r2SCAN+rVV10 run on Pt(MeCp)Me3 adsorbed on fluorinated α-Al2O3(0001), with 15.3 bridging F per nm², coverage 0.73 per nm², intact finished: deformation energy of the surface = 0.00 eV, deformation energy of the adsorbate = 0.02 eV, interaction energy of the deformed adsorbate and surface = -0.48 eV, nonlocal dispersion term of the adsorption energy = -0.41 eV
TASK run on Si₂N dangling-bond center near the Si(001)–Si3N4 interface after H addition, located in Si, interface 1 at a distance of 0.7 Å (remark: one site in one model; shallow levels aren't counted; a lower structure may be missing) finished: stable charge across the gap of Si = 0.00 e
LAK on r2SCAN geometries run on amorphous In-Ga-Zn-O (In:Ga:Zn = 3:1:1), O atom (bonded to 3 In and 1 Zn; 2.96 Å from the defect) at an O vacancy (charge +2; the missing O was bonded to 2 In and 1 Zn; nearest metals In at 2.6 Å, In at 2.6 Å, Zn at 2.9 Å, Ga at 3.1 Å and In at 3.5 Å) (remark: such values missed their lab check; a learned potential made the glass; includes a lasting rearrangement of the glass) finished: quadrupole coupling C_Q of ¹⁷O = -2.87 MHz
r2SCAN+rVV10 run on bare NiSi(010), in the setting Pnma, whose b is the shortest axis, surface Si atom (bonded to 4 Ni and Si, and to N of the adsorbate; 0.1 Å above the adsorbate-free surface's top heavy atom) beside reacted SiH(NMe2)3 (split into C6H18N3Si (on Si) and H (on Ni)), coverage 0.89 per nm² (remark: the thin slab distorts; the surface is metastable, as it has a lower form; other products may be lower) finished: shortest bond length Si-Ni = 2.26 Å, longest bond length Si-Ni = 2.35 Å, bond length Si-Si = 2.56 Å, bond length Si-N (to the adsorbate) = 1.97 Å